Computed values

Calculations on the (11-20) surface of AuAgCuIn in P3m1 (8.9 Å film) with r²SCAN yield an average nearest-neighbour interatomic distance of 2.611 Å, a film thickness (nucleus to nucleus) of 8.474 Å and a smallest interatomic separation of 2.450 Å.
With r²SCAN, we obtain for orthorhombic LiLaSn₂(100) surface in Cmcm (11.3 Å thick) an average nearest-neighbour interatomic distance of 2.841 Å, a film thickness (nucleus to nucleus) of 10.39 Å and a smallest interatomic separation of 2.578 Å.
Calculations on δ-Al₃Ni₂(112̄0) surface in P3̄m1 (4.0 Å thick) with r²SCAN yield an average nearest-neighbour interatomic distance of 2.400 Å, a film thickness (nucleus to nucleus) of 2.163 Å and a smallest interatomic separation of 2.386 Å.
With r²SCAN, we obtain for cubic NaRhF₆(001) surface in Fm3̄m (12.5 Å thick) an average nearest-neighbour interatomic distance of 1.905 Å, a film thickness (nucleus to nucleus) of 12.08 Å and a smallest interatomic separation of 1.817 Å.